compound & space group & system & theory & remark & result \\
\hline
C$_2$F$_6$Se & P2$_1$/m, #11 & at 4.5 GPa & rev-vdW-DF2 & doubtful: two programs disagree under rev-vdW-DF2 & volume 12 Å³/atom \\
ScBiO$_3$ & Cc, #9 & +0.75% uniaxial strain along [001] & B3PW91 & - & theoretical minimum direct band gap 4.347 eV \\
MgSnF$_6$ (magnesium hexafluorostannate) & Fm$\bar{3}$m, #225 & - & TASK & doubtful & hole effective mass (harmonic mean over directions) 2.896 m_e \\
Y$_2$Si$_2$O$_7$ (YPS) & Fd$\bar{3}$m, #227 & - & BLYP & - & hole effective mass (harmonic mean over directions) 1.562 m_e \\
Hf$_3$Zn$_5$ & Pmmm, #47 & - & HSE06 & - & electronic DOS in a window of about ±0.2 eV centered on the Fermi energy 0.417 states/eV per atom \\
ZrNi$_4$Sb & F$\bar{4}$3m, #216 & -1.2% biaxial strain in the (001) plane & PBEsol & - & volume 13 Å³/atom \\
La$_3$FeIn & Pm$\bar{3}$m, #221 & - & PBEsol+DMFT & - & theoretical energy band gap 0.0 eV \\
La$_2$CoPt$_3$Ge$_4$ & P$\bar{4}$m2, #115 & spins alternating (001) planes & r2SCAN & - & theoretical energy band gap 0.0 eV \\
Nb2Ti2BiSb & I4mm & - & LDA & - & formation energy from the elements -0.1 eV per atom \\
PbMgF4 & Cmcm & - & PBEsol & - & lowest q = 0 optical phonon frequency ν$_{opt}$ (minus sign if imaginary) -95.75 cm⁻¹ \\
Zr$_4$N$_5$ & I4/m, #87 & -0.8% biaxial strain in the (001) plane & PBEsol & - & electronic DOS in a window of about ±0.2 eV centered on the Fermi energy 0.183 states/eV per atom; E(ε) − E(0) 2.212 meV/atom; mean in-plane stress (negative in compression) -3.220 GPa \\
C$_6$H$_2$Br$_2$N$_2$O & P2$_1$2$_1$2$_1$, #19 & - & HSE12s & doubtful & hole effective mass (harmonic mean over directions) 4.717 m_e \\